Simulation summary

Interstitial lithium in zinc blende indium(III) phosphide (F-43m) (charge state +1) was studied in HSE06 (partly with r2SCAN force constants) + T-matrix (remark: not checked against measurements; the defect's scattering is probably a little low; a charged defect's resonance can depend on the cell's size), where its lowest phonon scattering resonance frequency (sharp or broad) from phase-shift analysis equals 3.0 THz.